Formula; Space group; System; Method; Remark; Result
Cu2SiTe3; Cc, monoclinic; -; HSE06 with spin-orbit coupling; -; theoretical energy gap 0.67 eV
CaCd7Mg8O16; P-1, triclinic; -; r2SCANh; -; magnetization M 0.00 μ_B/atom
cubic perovskite BaNpO3; -; -; DFT (r2SCAN); the magnetic order is undecided; volume magnetization μ0M 0.00 T
Y3BiS6; P21/m; -; DFT (r2SCAN); -; ΔHf -1.89 eV/atom
SiSeS; P21/c; -; r2SCAN+rVV10; -; cell volume per atom 25.0 A^3/atom
CaMgP2Sr; Cmc21, orthorhombic; lanthanum dopant on a calcium site; the study of a defect (r2SCAN, against HSE06's band edges); -; ΔHf of the defect at EF = E_VBM + Eg/2 in its most favorable growth limit 0.05 eV
Ga24In7N32V (111); P-43m, cubic; -; DFT (r2SCAN); -; E_surf 2.16 J m⁻²
perovskite BiInO3 (110); Pna21, orthorhombic; -; band alignment in G0W0 (on r2SCAN's bands); "about 0.7 eV less on a face of like energy; a learned potential puts a cut that couldn't be used 0.13 J/m² lower"; G₀W₀ CBO vs. GaAs at the lowest-energy facet 2.12 eV
Cu2HgS4Si; Pmn21, orthorhombic; -; the study of doping limits (r2SCAN, against HSE06's band edges); -; "n-type Fermi-level limit below EC 0.68 eV; lowest Fermi level attainable by p-type doping, referenced to the VBM 0.18 eV"
ScRhO3; P21/c; (101) surface; DFT (r2SCAN); may be polar; E_surf 2.07 J m⁻²
O5SrZr2 (011); Pnma, orthorhombic; -; DFT (r2SCAN); -; E_surf 0.93 J m⁻²
BeMgP4Si2; I-4, tetragonal; -; DFT (r2SCAN); -; "density ρ 2.36 g/cm^3; energy above the lowest-energy combination of other phases 54 meV atom⁻¹; E_coh per atom 3.98 eV/atom"
GaHf (101); Pbcm, orthorhombic; -; DFT (r2SCAN); -; E_surf 1.81 J m⁻²
Ti3Si4; Cmcm; (114) surface; DFT (r2SCAN); -; workfunction 4.28 eV
PPd6 (001); P21/c, monoclinic; -; DFT (r2SCAN); -; workfunction 4.45 eV
Be15SnSe8S8; Cm; no spin; r2SCANh; -; cell volume per atom 16.6 A^3/atom